Formula & Symmetry & Case & Theory & Remark & Result \\
\hline
wurtzite GaN & P63mc & Ir on Ga's site, charge +2, no free-carrier scattering, averaged over directions & PBEsol (partly with r²SCAN force constants) + T-matrix and Boltzmann transport & the same calculation in r2SCAN missed its lab check on dopants that give free carriers; the defect's scattering is probably a little low; from a small supercell, whose images affect the defect strongly & defect concentration for a 10% reduction in lattice thermal conductivity at 300 K 2.4e+18 cm^-3; defect concentration for a 50% reduction in lattice thermal conductivity at 300 K 4.3e+19 cm^-3 \\
the gas-phase protolysis Pt(MeCp)(CH3)3 + HCOOH → Pt(HCOO)(CH3)3 + MeCpH & - & MeCpH: 1-methylcyclopentadiene & r²SCAN-D4//ωB97X-D3(BJ) & the same calculation in ωB97M-V missed its lab check on transition metals' reaction enthalpies & reaction enthalpy ΔH$_{r}$ (298 K) 35.5 kJ/mol \\
gas-phase dissociative ionization e⁻ + GaMe(OSiMe3) → Ga(OSiMe3)⁺ + CH3 + 2 e⁻ & - & - & r²SCAN-D4//ωB97X-D3(BJ) & not checked against measurements & thermochemical onset at 0 K 9.40 eV \\
clean (111) facet of Cu & - & RuO4 adsorbed on a full inhibitor layer of ethanethiol (bound by EtSH → C2H5S* + ½ H2; 6.1 per nm²), 1.48 nm² of surface per supercell & optB88-vdW//r²SCAN+rVV10 & not checked against measurements; the adsorbed precursor is ionized, so this holds only at about one per cell & E$_{ads}$ of the molecule (negative = bound) -1.00 eV \\
4H-SiC & - & beryllium substitutional on silicon, 4H polytype, Si(h) site, q = -2, no phonon-carrier scattering, defect concentration 1×10²⁰ cm⁻³ & HSE06 (partly with r²SCAN force constants) + T-matrix and Boltzmann transport & the same calculation in r2SCAN missed its lab check on dopants that give free carriers; the defect's scattering is probably a little low; the change in the bonds probably reaches beyond the atoms calculated & mean phonon-defect scattering rate τ⁻¹ at 2 THz from the force-constant perturbation V$_{K}$ alone 0.028 ns⁻¹; mean phonon-defect scattering rate τ⁻¹ at 3 THz from the force-constant perturbation V$_{K}$ alone 0.15 ns⁻¹; mean phonon-defect scattering rate τ⁻¹ at 4 THz from the force-constant perturbation V$_{K}$ alone 0.54 ns⁻¹; mean phonon-defect scattering rate τ⁻¹ at 6 THz from the force-constant perturbation V$_{K}$ alone 4.6 ns⁻¹; mean phonon-defect scattering rate τ⁻¹ at 8 THz from the force-constant perturbation V$_{K}$ alone 51 ns⁻¹; mean phonon-defect scattering rate τ⁻¹ at 12 THz from the force-constant perturbation V$_{K}$ alone 88 ns⁻¹ \\
amorphous indium gallium oxide with an atomic In:Ga ratio of 1:1 & - & In atom (bonded to 6 O; 2.75 Å from the defect) at an O vacancy (charge 0; the missing O was bonded to 3 In and 1 Ga; nearest metals Ga at 1.7 Å, In at 2.0 Å, In at 2.5 Å, In at 2.7 Å and In at 3.2 Å) & LAK on r²SCAN geometries & such values missed their lab check, which had only other elements; a learned potential made the glass; it may ionize in a larger cell & ¹¹⁵In C_Q -192 MHz \\
clean (0001) facet of Ru & - & reaction RuCp2 → C10H9Ru* + H* (by C-H scission; RuCp2 = bis(cyclopentadienyl)ruthenium) at a full inhibitor layer of acetylacetone (enol) (bound by Hacac → C5H7O2* + ½ H2; 2.5 per nm²), less one molecule per cell,, 1.57 nm² of surface per supercell & optB88-vdW//r²SCAN+rVV10 & not checked against measurements & apparent activation energy relative to the separated reactants -0.31 eV; activation barrier from the adsorbed state 0.56 eV; change in transition-state energy due to the inhibitor (inhibited − uninhibited, most favorable site on each) 1.25 eV; E(adsorbed products) − E(separated reactants) -0.60 eV \\
SiO2 on the polar faces of 4H-SiC (model 2) & - & C atom (bonded to 4 Si at 1.74 to 1.84 Å; 2.2 Å from the defect's centre; 1.8 Å into the 4H-SiC from the interface at the Si face (0001) of 4H-SiC) at a C dangling bond (backed by three Si, a C adatom over a second-layer C) (charge 0; spin moment 1 μB; 0.4 Å into the amorphous SiO2 from the interface at the Si face (0001) of 4H-SiC) in a stack & PBEsol ΔSCF on HSE06 geometries & atoms' shifts narrowly missed their lab check; one small model of the interface; the mean of any spin-split line & shift in the carbon 1s core-electron binding energy from its mean inside the pristine 4H-SiC -0.96 eV \\
dissociation of adsorbed N$_{2}$O into adsorbed N$_{2}$ and O on Rh(111) & - & - & harmonic transition-state theory on RPBE//rev-vdW-DF2 & the reactant is unbound in this method, so this means little & 200 °C forward rate constant, log10(k/s⁻¹) 12.1; 300 °C forward rate constant, log10(k/s⁻¹) 12.4; 400 °C forward rate constant, log10(k/s⁻¹) 12.6 \\
clean Si0.25Ge0.75(001)-2×1 & - & band of the symmetric Si-H stretch of SiH2 bonded to two Si (one mode per cell) at the reacting site after the step Si2H6(g) → Si2H5* + H* (at the two atoms of one dimer (bare Si and bare Si)), computational cell 2.5 nm² in area & DFT-PBEsol & the product may have lower forms & average length of the bonds undergoing the stretching vibration 1.505 angstrom \\
HCHO adsorbate on CoSi$_{2}$(111), Si-terminated & - & - & rev-vdW-DF2 & this method missed its lab check on binding energies & harmonic-oscillator adsorption free energy at 10 Pa, 200 °C 0.11 eV; harmonic-oscillator adsorption free energy at 10 Pa, 300 °C 0.38 eV; harmonic-oscillator adsorption free energy at 10 Pa, 400 °C 0.64 eV \\
self-trapped-hole peroxide center with net charge +2 in amorphous In-Zn mixed oxide ([In]:[Zn] = 5:1) & - & on atoms at most a few Å from an O site at the VB maximum, starting bond distances to Zn/Zn/In = 1.87/1.88/2.07 Å & DFT-HSE06 & a learned potential made the glass; not checked against measurements, and a related check on crystals missed; a single hole may be bound too weakly; one site in one model & effective U parameter (correlation energy) -0.44 eV \\
clean Co(0001) single-crystal surface & - & ordered monolayer of the phosphonic acid C4H11O3P (R-PO(OH)2 → RPO3* + H2, R = butyl), molecular coverage 3.81 nm⁻², 1 per periodic cell & rev-vdW-DF2 & - & number of gauche defects in the tails 0 per cell; number of adsorbate–surface bonds averaged over the molecules 3 per molecule; average distance from the adsorbate's O to the surface Co atoms it is bonded to 1.91 angstrom \\
amorphous phase of In-Ga-Zn-O with 2:1:1 cation stoichiometry & - & Zn atom (bonded to 3 O; to 4 O without the defect; 1.62 Å from the defect) at an O vacancy (charge 0; the missing O was bonded to 1 Ga and 2 Zn; nearest metals Ga at 1.6 Å, Zn at 1.6 Å, Zn at 2.8 Å, Zn at 3.0 Å and Zn at 3.3 Å) & DFT-r2SCAN & not checked against measurements; a learned potential made the glass; with the core hole its sign may differ & initial-state Zn 1s core-level binding energy shift relative to the Zn average in the defect-free film 0.28 eV; initial-state ΔBE(Zn 1s) vs. the same atom without the defect 0.74 eV \\
CoCp(CO)2 adsorbed on bare Ge(100), with buckled dimers (p(2×2)) & - & adsorbed without dissociation, 0.78/nm² & r²SCAN+rVV10 & - & deformation energy of the surface 0.24 eV; adsorbate deformation energy 0.21 eV; adsorbate-surface interaction energy relative to the deformed fragments -1.76 eV; change in nonlocal dispersion energy on adsorption -0.54 eV \\
Si(111) with an overlayer of SiO$_{2}$ & - & O atom (bonded to 1 H at 0.98 Å and 2 Si at 1.74 Å; bonded to the added H; 5.2 Å into the amorphous SiO2 from the interface) at interstitial H (charge +1; 5.1 Å into the amorphous SiO2 from the interface) in a stack & PBEsol ΔSCF on HSE06 geometries & atoms' shifts narrowly missed their lab check; one small model of the interface; a final state kept from drawing electrons into an empty level & O 1s CLS vs. mean BE inside defect-free a-SiO$_{2}$ 3.88 eV; O 1s ΔBE (initial-state part, ref. mean BE inside a-SiO$_{2}$ without the defect) 3.69 eV; screening contribution to the O 1s binding-energy shift with respect to the average inside the a-SiO$_{2}$ without the defect 0.19 eV \\
alpha-quartz SiO$_{2}$ & P3$_{2}$21, no. 154 & fluorine substitutional on oxygen paired with an arsenic substitutional on silicon, charge -1, spin 1/2, about C1 symmetry, nucleus: O with 1 Si at 1.58 Å and 1 As at 2.04 Å, 2.04 Å from the atom with the most spin & r²SCAN on HSE06 geometries & this charge is never the stable one; the sign means little, as η is near 1 & C$_{Q}$(¹⁷O) 2.75 MHz \\
interstitial H in amorphous In-Ga-Zn-O with an In:Ga:Zn atomic ratio of 10:1:1 & - & 177-atom supercell, sample 7 & DFT-HSE06 & a learned potential made the glass; the activation energy is too high, to judge by measurements & long-range E$_{m}$ from the lowest-energy site in the +1 charge state 1.45 eV \\
Aurivillius-phase SrBi2Ta2O9 & Cmc21 & Sb on Sr's site & r²SCAN with HSE06 band edges & - & zero-phonon transition energy for electron capture by the q = +3 defect 1.90 eV; lattice relaxation energy for electron capture by the +3 charge state 1.71 eV; avg. phonon energy (e⁻ capture at q = +3) 50 meV; lower-bound estimate of the Huang–Rhys parameter S for electron trapping in charge state +3 34.0; configuration-coordinate crossing-point barrier for electron capture by the +3 charge state 0.01 eV \\
Heusler Pd$_{2}$ZrAl & Fm$\bar{3}$m, no. 225 & - & DFT-r2SCAN & not checked against measurements; the phonons aren't converged; the lattice has imaginary phonons at 295 K in one or more functionals & product of bulk resistivity and electron mean free path, ρ₀λ, for constant mean free path 11.1 ×10⁻¹⁶ Ω m² \\
ordered Ga$_{0.125}$Al$_{0.875}$N & Cm, no. 8 & interstitial tantalum, alloy with an ordered atomic arrangement & G0W0@r²SCAN + r²SCAN relaxation energies & a lower state may be missing; spin-orbit coupling matters here, and is left out; less sure for a partly filled d or f shell; an unsure finite-size correction; the host's gap may be too narrow; the guest may have taken a host atom's site; not converged with the cell's size; not checked against measurements & ε(+4/+5) − E$_{v}$ 1.44 eV \\
bare amorphous InGaZnO4 & - & surface O atom (bonded to Ga, and to Si of the adsorbate; 0.5 Å below the adsorbate-free surface's top heavy atom) beside reacted Si2Cl6 (split into Cl5Si2 (on O and Zn) and Cl (on Ga)), coverage 0.86 per nm² & PBEsol ΔSCF on r²SCAN+rVV10 geometries & its lab check passed, but had no case like this; one small patch, and a learned potential made the glass; other products may be lower & O 1s BE (vs. E$_{vac}$ of the adsorbate-free surface, one-point calibration to experiment) 537.11 eV; XPS chemical shift of O 1s from the substrate component 1.03 eV \\
TiRuGe & Ima2, no. 46 & r2SCAN-optimized geometry with lattice parameters c < a < b & r²SCAN + SOC & - & Sharvin conductance per unit area through the (111) plane 0.192 ×10¹⁵ S/m² \\
a-HfO$_{2}$ with an OH site density of 6.7 sites/nm² & - & reaction C6H11O* + H2O → C6H12O + OH* at a full inhibitor layer of 3-hexyne (bound by hexyne + H* → C6H11*; 2.5 per nm²), lateral cell area 1.19 nm², under 10 Pa of gas & transition-state theory on rev-vdW-DF2//r²SCAN+rVV10 & r2SCAN+rVV10 missed its lab check on layers' densities and losses; one patch of a glass that a learned potential made & Arrhenius activation energy for reaction from the adsorbed state (250 °C) 0.72 eV; log10[k(250 °C)/s⁻¹] for the adsorbed precursor state reacting 5.8; log10 of the reverse rate constant in s⁻¹ at 250 °C 13.0; log10 of the fraction of impinging molecules that react at 250 °C -3.1 \\